First-principles data

crystal & symmetry & theory & remark & result \\
\hline
NaLi2As & Fm-3m & DFT (r2SCAN) & - & ρ$_{calc}$ 2.863 g/cm^3; average nearest-neighbor distance 2.761 angstrom; a 6.377 angstrom; average distance from the As site to its 8 nearest neighbors 2.761 angstrom \\
SmBi2O4Br & P4/mmm & DFT-PBEsol & without LO-TO splitting & highest Γ-point phonon frequency 505 cm-1 \\